DFT results

According to r2SCAN meta-GGA, ScNiAl2 (Cmcm) (remark: metallic, and in good metals electrons carry most of the heat) has an electronic thermal conductivity by Wiedemann Franz at 300 K of 43 W/(m K), a bulk over shear modulus of 1.56, a longitudinal sound speed of 7.13 km/s, a transverse sound speed of 4.19 km/s, a mean sound speed of 4.64 km/s, a Debye temperature of 551 K and a minimum lattice thermal conductivity of 1.4 W/(m K).

According to r2SCAN meta-GGA, Sc2AsTe (R-3m) (remark: metallic, and in good metals electrons carry most of the heat) has an electronic thermal conductivity by Wiedemann Franz at 300 K of 30 W/(m K), a bulk over shear modulus of 1.51, a longitudinal sound speed of 5.27 km/s, a transverse sound speed of 3.13 km/s, a mean sound speed of 3.46 km/s, a Debye temperature of 363 K and a minimum lattice thermal conductivity of 0.79 W/(m K).

According to r2SCAN meta-GGA, ZrAuGa2 (P4/mmm) (remark: metallic, and in good metals electrons carry most of the heat) has an electronic thermal conductivity by Wiedemann Franz at 300 K of 38 W/(m K), a bulk over shear modulus of 2.36, a longitudinal sound speed of 4.41 km/s, a transverse sound speed of 2.29 km/s, a mean sound speed of 2.56 km/s, a Debye temperature of 294 K and a minimum lattice thermal conductivity of 0.74 W/(m K).

At the r2SCAN meta-GGA level, Ti4GeN3 (P63/mmc) (remark: metallic, and in good metals electrons carry most of the heat) shows an electronic thermal conductivity by Wiedemann Franz at 300 K of 23 W/(m K), a bulk over shear modulus of 1.61, a longitudinal sound speed of 8.47 km/s, a transverse sound speed of 4.94 km/s, a mean sound speed of 5.48 km/s, a Debye temperature of 731 K and a minimum lattice thermal conductivity of 2.1 W/(m K).

According to r2SCAN meta-GGA, V4C3 (Cmmm) (remark: metallic, and in good metals electrons carry most of the heat) has an electronic thermal conductivity by Wiedemann Franz at 300 K of 25 W/(m K), a bulk over shear modulus of 1.53, a longitudinal sound speed of 9.13 km/s, a transverse sound speed of 5.39 km/s, a mean sound speed of 5.97 km/s, a Debye temperature of 829 K and a minimum lattice thermal conductivity of 2.4 W/(m K).

At the r2SCAN meta-GGA level, Mg4RhPtSi2 (P-6m2) (remark: metallic, and in good metals electrons carry most of the heat) shows an electronic thermal conductivity by Wiedemann Franz at 300 K of 91 W/(m K), a bulk over shear modulus of 1.50, a longitudinal sound speed of 5.95 km/s, a transverse sound speed of 3.53 km/s, a mean sound speed of 3.91 km/s, a Debye temperature of 455 K and a minimum lattice thermal conductivity of 1.1 W/(m K).

According to r2SCAN meta-GGA, BaNiSn2Ge (I4mm) (remark: metallic, and in good metals electrons carry most of the heat) has an electronic thermal conductivity by Wiedemann Franz at 300 K of 28 W/(m K), a bulk over shear modulus of 1.67, a longitudinal sound speed of 4.12 km/s, a transverse sound speed of 2.38 km/s, a mean sound speed of 2.64 km/s, a Debye temperature of 274 K and a minimum lattice thermal conductivity of 0.60 W/(m K).

At the r2SCAN meta-GGA level, Ni2HfSb (P63/mmc) (remark: metallic, and in good metals electrons carry most of the heat) shows an electronic thermal conductivity by Wiedemann Franz at 300 K of 15 W/(m K), a bulk over shear modulus of 2.37, a longitudinal sound speed of 4.80 km/s, a transverse sound speed of 2.49 km/s, a mean sound speed of 2.79 km/s, a Debye temperature of 333 K and a minimum lattice thermal conductivity of 0.87 W/(m K).

At the r2SCAN meta-GGA level, ZrPt6Al (P4/mmm) (remark: metallic, and in good metals electrons carry most of the heat) shows an electronic thermal conductivity by Wiedemann Franz at 300 K of 28 W/(m K), a bulk over shear modulus of 2.62, a longitudinal sound speed of 4.60 km/s, a transverse sound speed of 2.31 km/s, a mean sound speed of 2.59 km/s, a Debye temperature of 310 K and a minimum lattice thermal conductivity of 0.83 W/(m K).

According to r2SCAN meta-GGA, Zr4C2SeS (P-6m2) (remark: metallic, and in good metals electrons carry most of the heat) has an electronic thermal conductivity by Wiedemann Franz at 300 K of 43 W/(m K), a bulk over shear modulus of 1.44, a longitudinal sound speed of 7.02 km/s, a transverse sound speed of 4.21 km/s, a mean sound speed of 4.66 km/s, a Debye temperature of 551 K and a minimum lattice thermal conductivity of 1.4 W/(m K).

At the r2SCAN meta-GGA level, Ti6ZnGa (Pm-3) (remark: metallic, and in good metals electrons carry most of the heat) shows an electronic thermal conductivity by Wiedemann Franz at 300 K of 16 W/(m K), a bulk over shear modulus of 1.55, a longitudinal sound speed of 6.29 km/s, a transverse sound speed of 3.70 km/s, a mean sound speed of 4.10 km/s, a Debye temperature of 484 K and a minimum lattice thermal conductivity of 1.2 W/(m K).

According to r2SCAN meta-GGA, BaMgZn2Ga2 (P-3m1) (remark: metallic, and in good metals electrons carry most of the heat) has an electronic thermal conductivity by Wiedemann Franz at 300 K of 25 W/(m K), a bulk over shear modulus of 1.57, a longitudinal sound speed of 4.23 km/s, a transverse sound speed of 2.48 km/s, a mean sound speed of 2.75 km/s, a Debye temperature of 292 K and a minimum lattice thermal conductivity of 0.65 W/(m K).